Simulation summary

[PBEsol] alpha-V2O5(010), slab thickness = 5.8 Å: VBM depth below vacuum = 6.67 eV
[PBE] GaS, two-dimensional (2D) nanosheet: VBM depth below vacuum = 6.27 eV
[HSE06] wurtzite InSb (space group P63mc), (10-10) surface, 4.0 Å film: VBM depth below vacuum = 5.24 eV [measured: InSb (F-43m): ionisation energy = 4.77 eV]
[PBEsol] chalcopyrite InCuTe2(110), slab thickness = 4.5 Å: VBM depth below vacuum = 4.88 eV
[WC] rock-salt PbTe(110), slab thickness = 11.6 Å: VBM depth below vacuum = 4.62 eV [measured: PbTe (Fm-3m): ionisation energy = 5 eV (sum of gap and electron affinity)]
[HSE06@PBE] ZnHgS2(11-20) (space group P3m1, No. 156), slab thickness = 7.9 Å: VBM depth below vacuum = 6.59 eV
[HSE06] ZnCdTe2(110) (space group I-42d, No. 122), slab thickness = 11.1 Å: VBM depth below vacuum = 5.68 eV
[r²SCAN+rVV10] InSc4N5(001) (space group I4/m, No. 87), slab thickness = 6.8 Å: VBM depth below vacuum = 4.11 eV
[HSEsol] beta-TaNO(001), slab thickness = 10.1 Å: VBM depth below vacuum = 7.73 eV
[PBEsol] Al3Ga2P2As3(100) (space group Imm2, No. 44), slab thickness = 4.0 Å: VBM depth below vacuum = 5.76 eV
[PBE+rVV10L] MoW2Te3Se3, two-dimensional (2D) nanosheet (remark: doubtful): VBM depth below vacuum = 5.05 eV
[PBEsol] Sc2Sb2SeTe5(010) (space group Cm, No. 8), slab thickness = 6.0 Å: VBM depth below vacuum = 4.95 eV